DFT results

DFT-PBEsol predicts that the (100) facet of AlHfNbO6 (space group No. 102) (7.0 Å thick film) has a calculated bandgap energy of 2.41 eV.

DFT-HSE06 predicts that the (101) facet of La6Sn3O2 (space group No. 139) (14.3 Å thick film) has a calculated bandgap energy of 0.00 eV.

HSE06+D3(BJ) gives a two-dimensional crystal of WMo2S3Te3 (space group No. 8) (1L) a calculated bandgap energy of 1.56 eV.

DFT-PBEsol gives the (101) surface of Y5PdIn4 (space group P4/mmm) (13.8 Å film) a calculated bandgap energy of 0.00 eV.

DFT-HSE06 predicts that the (010) facet of Au5Cu (space group No. 65) (12.2 Å thick film) has a calculated bandgap energy of 0.00 eV.

DFT-HSE06 gives the (100) surface of Mg2CdZn2Te5 (space group I-4m2) (4.4 Å film) a calculated bandgap energy of 3.02 eV.

rVV10 predicts that a two-dimensional crystal of HfSSe (space group No. 8) (2 monolayers) has a calculated bandgap energy of 0.76 eV.

GAM gives Ga2GeO (space group No. 43) a calculated bandgap energy of 0.00 eV.

N12-SX predicts that the (010) facet of ordered AlAs0.5Sb0.5 (space group No. 38) (8.1 Å thick film) has a calculated bandgap energy of 0.00 eV.

WC gives the (001) facet of Au2Ag3In2 (space group No. 12) (13.1 Å thick film) a calculated bandgap energy of 0.00 eV.

MGGAC predicts that the (100) facet of RbO4Br (space group No. 62) (14.1 Å thick film) has a calculated bandgap energy of 4.91 eV.

HSEsol predicts that BaZn2Al5 (space group No. 71) has a calculated bandgap energy of 0.00 eV.